Simulation summary

When the CdS(10-10) (P6₃mc)/Ba₂HfS₄(001) (I4/mmm) interface, fit 2 is calculated with r²SCAN+rVV10, the work of separation per unit area is 0.533 J m-2, the shortest nearest-neighbor distance across the interface is 2.53 Å and the interfacial dipole is 1.21 eV.
We ran r²SCAN+rVV10 on Pnma BaBr2(001) on I-42d CuGaS2(101) and found that its work of separation per unit area is 0.361 J m-2, its shortest nearest-neighbor distance across the interface is 2.50 Å and its interfacial dipole is -1.03 eV.
We ran r²SCAN+rVV10 on the TiC(100) (Fm-3m)/AlSb(100) (F-43m) interface (remark: this method failed a lab check: work of separation) and found that its work of separation per unit area is 1.23 J m-2.
When the In(001) (I4/mmm)/RbCl(100) (Fm-3m) interface is calculated with r²SCAN+rVV10 (remark: this method failed a lab check: work of separation), the work of separation per unit area is 0.238 J m-2.
When the InI(111) (Cmcm)/CuGaSe₂(110) (I-42d) interface is calculated with r²SCAN+rVV10, the work of separation per unit area is 0.466 J m-2, the shortest nearest-neighbor distance across the interface is 2.67 Å and the interfacial dipole is -0.435 eV.
When the Pt(111) (Fm-3m)/In₆WO₁₂(0001) (R-3) interface is calculated with r²SCAN+rVV10 (remark: this method failed a lab check: work of separation), the work of separation per unit area is 1.24 J m-2.
We ran r²SCAN+rVV10 on the KCl(100) (Fm-3m)/AgGaTe₂(110) (I-42d) interface, fit 2 and found that its work of separation per unit area is 0.183 J m-2, its shortest nearest-neighbor distance across the interface is 2.34 Å and its interfacial dipole is -0.962 eV.
We ran r²SCAN+rVV10 on the Pd₇Se₄(010) (P2₁2₁2)/TiSi₂(010) (Fddd) interface and found that its work of separation per unit area is 2.79 J m-2, its shortest nearest-neighbor distance across the interface is 2.26 Å and its CPD is 0.720 eV.
When the GaN(10-10) (P6₃mc)/MgO₂H₂(0001) (P-3m1) interface is calculated with r²SCAN+rVV10, the work of separation per unit area is 0.943 J m-2, the shortest nearest-neighbor distance across the interface is 1.75 Å and the interfacial dipole is 3.97 eV.
When the Ir(111) (Fm-3m)/YSi₂(11-20) (P6/mmm) interface is calculated with r²SCAN+rVV10, the work of separation per unit area is 3.78 J m-2, the shortest nearest-neighbor distance across the interface is 2.30 Å and the CPD is 1.83 eV.
We ran r²SCAN+rVV10 on Fm-3m CaF2(110) on P2/c GdTaO4(001) and found that its work of separation per unit area is 1.05 J m-2, its shortest nearest-neighbor distance across the interface is 2.22 Å and its interfacial dipole is -1.88 eV.
When the In(101) (I4/mmm)/B₆As(10-11) (R-3m) interface is calculated with r²SCAN+rVV10 (remark: this method failed a lab check: work of separation), the work of separation per unit area is 1.86 J m-2.
We ran r²SCAN+rVV10 on the Ho(10-10) (P6₃/mmc)/BeO(10-10) (P6₃mc) interface (remark: this method failed a lab check: work of separation) and found that its work of separation per unit area is 1.20 J m-2.
When the LaCuO₃(10-14) (R-3c)/LaGa₂(0001) (P6/mmm) interface is calculated with r²SCAN+rVV10, the work of separation per unit area is 5.87 J m-2, the shortest nearest-neighbor distance across the interface is 2.25 Å and the CPD is 2.47 eV.
We ran r²SCAN+rVV10 on the MgS(100) (Fm-3m)/LuNbO₄(110) (C2/c) interface and found that its work of separation per unit area is 0.758 J m-2, its shortest nearest-neighbor distance across the interface is 2.02 Å and its interfacial dipole is 0.759 eV.
We ran r²SCAN+rVV10 on R-3m PtCoO2(0001) on I4/mcm CuAl2(110) and found that its work of separation per unit area is 6.59 J m-2, its shortest nearest-neighbor distance across the interface is 2.47 Å and its CPD is 0.805 eV.